First-principles data

crystal; case; theory; remark; isotropic ²⁹Si hyperfine coupling a [MHz]; axial ²⁹Si hyperfine coupling b (A∥ = a + 2b) [MHz]
c-elemental silicon; (Au_Si–Te_Si) defect complex, charge +1, spin 1, about C3v symmetry, nucleus: Si with 4 Si at 2.35 to 2.36 Å, 5.92 Å from the atom with the most spin, mean of 6 alike; DD-PBE0 on HSE06 geometries; "the ground state is unsure; the isotropic part lacks core polarization"; -9.73; -2.29